Simulation summary

[HSE06] LiCaAlP2 in Cmc21: magnetic moment per atom = 0.00 Bohr magnetons per atom
[r²SCAN] PuAsS in P4/nmm: magnetic moment per atom = 0.00 Bohr magnetons per atom
[r²SCAN] Mn3Ni2PdAs3 in Amm2: magnetic moment per atom = 0.00 Bohr magnetons per atom
[r²SCAN+rVV10] tetragonal F4 O4 P2 Sr1 in P4/nbm: magnetic moment per atom = 0.00 Bohr magnetons per atom
[r²SCAN] cubic S4 Ta1 Tl3 in I-43m: magnetic moment per atom = 0.00 Bohr magnetons per atom
[rev-vdW-DF2] α-ZrNI: magnetic moment per atom = 0.00 Bohr magnetons per atom
[r²SCAN] orthorhombic Li1 Nb3 O6 in Immm: magnetic moment per atom = 0.00 Bohr magnetons per atom
[r²SCAN+D4] cubic Br2 Hg3 Se2 in I213: magnetic moment per atom = 0.00 Bohr magnetons per atom